Computed values

F/CN-functionalized Si(111) (F:CN = 2:1, ε = +2%) was studied in PBEsol, where its grafting energy equals -0.537 eV per site. CF3/As-modified Ge(111) (θ_CF3 = 2/3, θ_As = 1/3) was studied in PBEsol, where its grafting energy equals 0.471 eV per site. Within PBEsol, −2%-strained (111)-oriented diamond with a mixed 2:1 fluorine/hydrogen termination is found to have a grafting energy of 0.708 eV per site. −1% strained diamond (111) with a mixed 2:1 H/OH termination was studied in our DFT code (LDA), where its grafting energy equals 0.261 eV per site and its ionisation potential Ip equals 4.04 eV. Within PBEsol, zinc-blende SiC(111) (Si face, θ_H = ⅔ ML, θ_As = ⅓ ML) under an applied strain of +1% is found to have a grafting energy of 0.405 eV per site. Within our DFT code (LDA), ⅔ CH3 + ⅓ Cl on Ge(111) at +1.2% strain is found to have a grafting energy of 0.00949 eV per site and an ionisation potential Ip of 4.64 eV. −2.5%-strained cubic SiC(111) with its carbon face fully functionalized by equal numbers of CN groups, NC groups and P atoms was studied in our DFT code (LDA), where its grafting energy equals 0.485 eV per site, its ionisation potential Ip equals 10.1 eV and its electron affinity (EA) equals 8.98 eV. Within PBEsol, the Ge(111) surface with 2/3 ML of Cl and 1/3 ML of H at a strain of +1% is found to have a grafting energy of -0.336 eV per site. ⅔ I + ⅓ H on Si(111) at +1% strain was studied in PBEsol, where its grafting energy equals -0.447 eV per site. Within PBEsol, Si-terminated 3C-SiC(111) with 1/3 ML each of Br, CN and I under +3% strain is found to have a grafting energy of 0.126 eV per site. a silicon (111) surface strained by +0.5% with SH groups on two thirds of its sites and hydrogen on the rest was studied in VASP (PBE), where its grafting energy equals -0.247 eV per site, its ionisation potential Ip equals 4.99 eV and its electron affinity (EA) equals 4.45 eV. Within PBEsol, a silicon (111) surface strained by +1.5% with CH3 groups on two thirds of its sites and iodine on the rest is found to have a grafting energy of -0.0288 eV per site. Within our DFT code (LDA), a 2:1 mixed CH3/SiH3 monolayer on +1.2% strained Si(111) is found to have a grafting energy of 0.125 eV per site and an ionisation potential Ip of 4.30 eV. Within PBEsol, zinc-blende SiC(111) (Si face, θ_F = ⅔ ML, θ_Cl = ⅓ ML) under an applied strain of +1.7% is found to have a grafting energy of -0.960 eV per site. Within VASP (PBE), −1% strained 3C-SiC(111) with a mixed 2:1 H/OLi termination on its C face is found to have a grafting energy of 0.361 eV per site and an electron affinity (EA) of 2.81 eV. mixed H/SiH3-terminated Si(111) (H:SiH3 = 2:1) was studied in PBEsol, where its grafting energy equals -0.0345 eV per site.